First-principles data

ZrBaN2 (P4/nmm, #129) was studied in DFT (r2SCAN), where its net magnetic moment μ equals 0.00 Bohr magnetons per atom.

Within HSE06+D3, GaSeCl (P63mc, #186) is found to have a net magnetic moment μ of 0.00 Bohr magnetons per atom.

MoTiHg3O2F8 (P-1, #2) was studied in DFT (r2SCAN), where its net magnetic moment μ equals 0.00 Bohr magnetons per atom.

Within DFT (r2SCAN), RuNbP (Pnma, #62) is found to have a net magnetic moment μ of 0.00 Bohr magnetons per atom.

Within DFT (r2SCAN), Pb2ZnWO6 (R3m) is found to have a net magnetic moment μ of 0.00 Bohr magnetons per atom.

Within r²SCAN+rVV10, NbRbBr6 (I-4, #82) is found to have a net magnetic moment μ of 0.00 Bohr magnetons per atom.

Pd2BaSb2 (I4/mmm, #139) was studied in DFT (r2SCAN), where its net magnetic moment μ equals 0.00 Bohr magnetons per atom.

Pd4Lu3Ca (Im-3m, #229) was studied in DFT (r2SCAN), where its net magnetic moment μ equals 0.00 Bohr magnetons per atom.

SnCdNa2S4 (Pc, #7) was studied in DFT (r2SCAN), where its net magnetic moment μ equals 0.00 Bohr magnetons per atom.

Within r²SCAN+rVV10, AlBiCl6 (P21/c, #14) is found to have a net magnetic moment μ of 0.00 Bohr magnetons per atom.

SnLu4CN2 (P3m1, #156) was studied in DFT (r2SCAN), where its net magnetic moment μ equals 0.00 Bohr magnetons per atom.

Within DFT (r2SCAN), WHfBaO6 (P312, #149) is found to have a net magnetic moment μ of 0.00 Bohr magnetons per atom.